[r2SCAN+rVV10] free-standing (101) slab of polar orthorhombic (Pca21) HfO₂ with 8 cation layers, [001] polar axis, added O coverage of 1 per 36 Å² on each face, bound as peroxide (remark: not checked against measurements; it may have no barrier to the lower form; only metastable): eff. coordination no., cation layer 1 from the positive-polarization side = 5.6, eff. coordination no., cation layer 2 from the positive-polarization side = 6.5, eff. coordination no., cation layer 3 from the positive-polarization side = 6.7, eff. coordination no., cation layer 4 from the positive-polarization side = 6.6, eff. coordination no., cation layer 5 from the positive-polarization side = 6.3, eff. coordination no., cation layer 6 from the positive-polarization side = 6.7
[r2SCAN] zinc-blende ZnSe in F-43m, F on Se's site: net atomic charge of F from Bader analysis, defect charge state +1 = -0.79 e, net atomic charge of F from Bader analysis, defect charge state -1 = -0.82 e
[PBE0-D3(BJ)/SMD//B3LYP-D4 with no outer waters and a literature proton hydration energy] the aqueous equilibrium [VO2(OH)2]⁻ ⇌ [VO3(OH)]²⁻ + H⁺ (remark: the same calculation in ωB97M-V/SMD missed its lab check; the method's mean absolute error on like measurements is 4.1 log units): ionisation constant pKa at 25 °C = 16.6
[RPBE//r2SCAN+rVV10] initially clean Al(110) after adsorption of 4.4 Cl atoms per nm², reaction HCl(g) → Cl(surface) + 1/2 H2(g), 0.90 nm² slab cell (remark: r2SCAN+rVV10 missed its lab check): avg. reaction energy, zero to current coverage = -1.15 eV
[LDA] wurtzite GaN with Sc on 16.7% of the cation sites, with the dopants confined to every second basal plane, stress-free, Ga40Sc8N48 cell (remark: not checked against measurements): piezoelectrically stiffened longitudinal sound velocity along the c axis = 7.65 km/s
[ωB97M-V//r2SCAN+rVV10] SiH₄ adsorption on clean P4_2/mnm TiO₂(110), adsorbed as the whole molecule, 0.87 per square nanometre (remark: not checked against measurements; depends on the slab's thickness; at best metastable, as a reacted form is lower in r2SCAN+rVV10): adsorption energy (negative if bound) = -0.51 eV
[transition-state theory on ωB97M(2)//PBE0-D3(BJ)] gas-phase reaction SiF3(OEt) → SiF3(OH) + C2H4 (remark: not checked against measurements): log10 k∞ (s⁻¹) at 200 °C = -13.8, log10 k∞ (s⁻¹) at 300 °C = -9.0, log10 k∞ (s⁻¹) at 400 °C = -5.6
[RPBE//rev-vdW-DF2] the reaction cyclo[CH(SiCl2)CHCHCHCH]* → cyclo[CH(SiCl)CHCHCHCH]* + Cl* on Si-terminated Mo3Si(110) (remark: not checked against measurements): reaction energy with each species adsorbed separately = 0.33 eV
[r2SCAN + T-matrix and Boltzmann transport] 4H-SiC, vanadium-for-Si substitution, 4H, Si(k) site, q = +1, defect concentration 1×10²⁰ cm⁻³, free-carrier scattering neglected (remark: this method missed its lab check on dopants that give free carriers; the defect's scattering is probably a little low): lattice thermal conductivity perpendicular to the c axis at 300 K = 262 W m⁻¹ K⁻¹, c-axis lattice thermal conductivity κ_L at 300 K = 224 W m⁻¹ K⁻¹
[PW6B95-D3(BJ)//ωB97X-D3(BJ)] reactant-side complex on the gas-phase pathway from MoOCl₄ + cyclo[OSiH₂OSiH₂OSiH₂] to MoO(OSiH₂OSiH₂OSiH₂Cl)Cl₃, singlet; second reactant: a molecular model of a siloxane ring of three Si; surface modeled: silica (remark: not checked against measurements): relative enthalpy ΔH at 298 K (isolated reactants taken as zero) = -44.1 kJ/mol
[rev-vdW-DF2//r2SCAN+rVV10] clean (100)-oriented TiN surface, reaction Ru(tmm)(CO)3 → Ru(tmm)(CO)2* + CO* (Ru(tmm)(CO)3 = tricarbonyl(trimethylenemethane)ruthenium) at a full inhibitor layer of 3-hexyne (bound by hexyne → C6H9* + ½ H2; 2.8 per nm²), in-plane cell area 1.78 nm² (remark: not checked against measurements; its electronic state is in doubt): adsorbed-product state energy with respect to the isolated reactants = 0.70 eV
[PBEsol] orthorhombic (oIII, Pca2_1) HfO₂ with 3.12% of its oxygen sites left vacant without charge compensation, in its most stable orientation for a coherent match to the (111) plane of the polar polymorph under -2% biaxial strain, Hf₃₂O₆₂ supercell (remark: not checked against measurements): min(a_pc, b_pc, c_pc) = 4.979 Å, second-longest pseudocubic lattice parameter = 4.987 Å, long-axis lattice parameter of the pseudocubic cell = 5.179 Å
[PBEsol on r2SCAN+rVV10 geometries] a shorted capacitor of wurtzite GaN (0001) between Al(111) electrodes, 8 cation planes thick, fcc Al strained to fit the film, single domain (remark: the same calculation in HSE06 missed its lab check; an electrode reconstructed; an interface reacted; sensitive to the k-mesh; in GaN, electron barriers came out too high and hole barriers too low): electron injection barrier at the electrode from which the polarization points away = 0.40 eV, electron Schottky barrier height with polarization pointing toward the interface = 0.55 eV, φ_Bp at the interface where P points from the electrode into the film = 1.52 eV, hole SBH at the interface on the head side of the polarization vector = 1.37 eV
[HSE06 on r2SCAN geometries] amorphous InZnO_x (In/Zn = 1/5), nearest metal to an H on metal at interstitial H (charge -1) (remark: such values missed their lab check; a learned potential made the glass; most sites probably have a lower form): absolute ⁶⁷Zn C_Q (mean of 8 sites where that metal is Zn) = 22.6 MHz, smallest absolute ⁶⁷Zn quadrupole coupling constant C_Q among 8 sites occupied by Zn = 8.2 MHz, ⁶⁷Zn NMR quadrupolar coupling magnitude abs(C_Q), highest of 8 Zn sites = 31.4 MHz, site-to-site variation in the absolute ⁶⁷Zn quadrupole coupling constant C_Q (1σ, 8 zinc sites) = 8.1 MHz
[ωB97M-V//ωB97X-D3(BJ)] gaseous ReBr4⁺, cation of: rhenium tetrabromide: ground state multiplicity M = 3
[PBEsol on HSE06 geometries] bixbyite In2O3 in Ia-3, Co on In's site, charge +1, spin 1/2, on the In site with 6 O at a mean 2.18 Å, about S6 symmetry: spin population summed over all Co atoms = 0.82 electrons, spin population summed over all In atoms = 0.01 electrons, spin population summed over all O atoms = 0.17 electrons
[r2SCAN+rVV10] 180° domain wall on the (213̄0) plane in wurtzite BN, IDB* with kinks 2.5 u.c. apart, migration step = shift of the existing kinks, -2% biaxial strain ⊥ c (remark: this method missed its lab check): wall-normal expansion = 2 pm
[ωB97M-V//r2SCAN+rVV10 with a CCSD(T) cluster correction] otherwise H-passivated Si(001)-2×1 surface, reaction NH3(g) → NH2* + H* (dissociative adsorption; NH2 goes to the Si atom and H to the Ge atom) at the two atoms of one dimer (bare Si and bare Ge), in-plane supercell area 2.36 nm² (remark: r2SCAN+rVV10 missed its lab check on barriers): forward reaction barrier from the adsorbed state = 1.12 eV, saddle-point energy relative to the separated reactants = -0.34 eV, barrier for the reverse reaction = 1.78 eV
[r2SCAN] 2H-WSe₂ in P6₃/mmc, hexagonal, defect pair of a Se monovacancy and a P-for-Se substitution, 2H polytype, at the measured lattice, charge 0, C3v symmetry, atom: the defect's P, with 3 W as neighbours: ω_E (stiffest axis, all other atoms clamped) = 369 1/cm, middle principal Einstein frequency of the atom with the rest of the lattice held fixed = 366 1/cm, ν̃_E (softest axis, all other atoms fixed) = 365 1/cm
[PBEsol ΔSCF on r2SCAN+rVV10 geometries] bare C54-TiSi2(001), F atom (bonded to C; F-C 1.34 Å; one of 2 alike) of intact adsorbed hexafluoroacetylacetone (enol), coverage 0.64 per nm² (remark: its lab check passed, but had no case like this; the thin slab distorts; the surface is metastable, as it has a lower form): F 1s core-electron binding energy (CEBE) from E_F on a scale anchored to one measured line = 688.68 eV
[scalar-relativistic CCSD(T)] Ca–Sn pair (neutral atoms, isolated), zero of energy at infinitely separated atoms, lowest electronic state obtained (remark: not checked against measurements): interaction energy at a separation of 2.2 Å = 2.129 eV, interaction energy at a separation of 2.4 Å = 0.393 eV, interaction energy at a separation of 2.6 Å = -0.518 eV
[optB88-vdW//rev-vdW-DF2] SiH₂Br₂* → SiHBr₂* + H* on the Si-terminated (101̄1) surface of hexagonal MoSi₂ (remark: the same calculation in rev-vdW-DF2 missed its lab check; the saddle is mainly another motion than the bond's breaking; further bonds break past the saddle): E_a from the adsorbed reactant = 0.27 eV, transition-state energy relative to the gas-phase reactant = -0.31 eV
[ωB97M-V/SMD//B3LYP-D4] second transition state in the aqueous oxidation of the Si-Ge bond of SiH2(OH)-Ge(SiH3)3 (a cluster model of SiGe) by HO2⁻, 3 further explicit waters, etchant at 1 mol/L, multistep oxidation; at this point: Ge-O forms, Si-Ge breaks, O-O breaks and H transfer: Wiberg index of the scissile Si–Ge bond to the leaving group = 0.52, IAO partial charge of the central Si = 1.14 e, IAO charge on the leaving Ge = -0.37 e
[optB88-vdW//rev-vdW-DF2] the reaction MoH2Cp2* → MoHCp2* + H* on Mo(321) (remark: the same calculation in rev-vdW-DF2 missed its lab check; the barrier may be too low, as DFT didn't follow the whole path; it probably has a faster way to split): E_a from the adsorbed reactant = 0.16 eV, transition-state energy relative to the gas-phase reactant = -4.15 eV
[HSE06] low-density amorphous InGaZnO₄ (5.24 g/cm³) with one O atom replaced by N, site-averaged, Fermi level at the conduction band minimum (n-type limit), ½N₂ and ½O₂ references (remark: a learned potential made the glass; not checked against measurements, and a related check on crystals missed; a single hole may be bound too weakly): formation energy of the defect in the 0 charge state = 4.60 eV
[optB88-vdW//r2SCAN+rVV10] amorphous Si₃N₄ surface with 4.3 NH₂ nm⁻² and 4.3 NH nm⁻², full inhibitor layer of CF3COOH (bound by CF3COOH + NH2* → C2O2F3* + NH3), 3.4 molecules per nm² in a 1.16 nm² surface cell (remark: r2SCAN+rVV10 missed its lab check on layers' densities and losses; one patch of a glass that a learned potential made; the slab has a lower form): average reaction energy per molecule = -0.70 eV, re-adsorption reaction energy of the least strongly bound molecule = -0.46 eV
[transition-state theory on optB88-vdW//r2SCAN+rVV10] amorphous Al₂O₃ surface with an OH density of 7.2 nm⁻², reaction [C2H5O]* + Mo(NtBu)2(NMe2)2 → NMe2* + [C2H5O]Mo(NtBu)2(NMe2) (Mo(NtBu)2(NMe2)2 = bis(tert-butylimido)bis(dimethylamido)molybdenum) at a full inhibitor layer of ethanol (bound by EtOH + OH* → C2H5O* + H2O; 5.4 per nm²), lateral cell area 1.11 nm², under 10 Pa of gas (remark: not checked against measurements; crowded by its periodic images; from a constrained structure, not a true saddle; in the adsorbed product the ligand only bridges to the surface; one patch of a glass that a learned potential made; the constraint may raise the top; the products lie above the transition state; the slab has a lower form; with estimated vibrations): lg(r_net / s⁻¹) per site, competing pathways excluded, T = 150 °C = -15.1, lg(r_net / s⁻¹) per site, competing pathways excluded, T = 250 °C = -13.3, lg(r_net / s⁻¹) per site, competing pathways excluded, T = 350 °C = -12.0
[r2SCAN+rVV10] one Sn atom on defect-free freestanding single-layer InSe, adsorbed state, 64-atom supercell of the sheet: HOMO energy referenced to vacuum at the atom-bearing face = -5.03 eV, LUMO energy relative to the vacuum level on the atom's side = -3.88 eV
[ωB97X-D3(BJ)] gaseous SnHEt2⁻, singlet, anion of: diethylhydridotin: distance from central Sn to ligand H = 1.806 Å, distance from central Sn to ligand C = 2.235 Å, angle subtended at Sn by two C atoms = 95 °, C-Sn-H bond angle (min.) = 94 °, widest C–Sn–H angle = 95 °
[r2SCAN + dilute-defect thermodynamics] orthorhombic Al₂Ti in Cmmm, orthorhombic, off-stoichiometric with 0.2 at% extra Ti, axes chosen so that a < b (remark: this method missed its lab check on diffusion in compounds; uses lower magnetic states in which it wasn't relaxed): apparent activation energy of b-axis diffusion at 300 °C, Ti vacancy mechanism, formation plus migration = 4.66 eV, effective activation energy for diffusion along b via the Ti antisite-vacancy pair at 300 °C (formation + migration) = 3.28 eV
[transition-state theory on r2SCAN+rVV10] amorphous SiO₂ surface with an OH density of 4.1 nm⁻², tetrakis(dimethylamido)molybdenum adsorbed on a full inhibitor layer of acetic acid (bound by AcOH + OH* → C2H3O2* + H2O; 3.4 per nm²), lateral cell area 1.45 nm², under 10 Pa of gas (remark: not checked against measurements; one patch of a glass that a learned potential made; the slab has a lower form; with estimated vibrations): log10(θ) at adsorption-desorption equilibrium for the intact molecule, 250 °C, reactions ignored = -11.6
[a collision-limit estimate on CCSD(T)//PBE0-D3(BJ)] the gas-phase reaction AlCl2(acac) → AlCl2 + acac, acac: acetylacetonato (remark: not checked against measurements): log10 of an upper bound on the high-pressure rate constant in s⁻¹ at 200 °C = -43.6, log10 of an upper bound on the high-pressure rate constant in s⁻¹ at 300 °C = -32.3, log10 of an upper bound on the high-pressure rate constant in s⁻¹ at 400 °C = -24.4